Simulation summary

crystal  symmetry  system  method  remark  result  observed
Cs2SnClBr5  I4mm  -  DFT (PBEsol)  -  me* 0.37 m_e  -
GaAl2BP4  Imm2  -  hybrid DFT (HSE06)  -  theoretical bandgap 0.0 eV  -
sphalerite-type CdSe  -  biaxially strained by +2.4% in the (110) plane, cell otherwise fixed  evGW0@r2SCAN  -  theoretical bandgap 1.4 eV  unstrained CdSe (sphalerite, F-43m): band gap = 1.7 eV (300 K, direct)
tetragonal NbCo₃Ge₂  P4/mmm  -  MS2  -  average DOS within approximately ±0.2 eV of the Fermi level 0.624 states/eV per atom; spin polarization near EF 11.71 %; maximum site-projected spin moment 0.793 μB  -
orthorhombic MnFeZn₄  Immm  -  DFT (PBEsol)  without LO-TO splitting  top zone-centre optical mode 262 1/cm  -
cubic La₆C₂BiSb  Fm-3m  -  LAK  doubtful: it includes the strain energy of another functional's geometry  enthalpy of formation -0.6 eV atom⁻¹  -
trigonal SnZnSSe  P3m1  +1% (0001) biaxial strain  LAK  -  theoretical bandgap 1.3 eV  -
Hf4CN3  C2/c  -  optB88-vdW  doubtful: it includes the strain energy of another functional's geometry  enthalpy of formation -1.9 eV atom⁻¹  -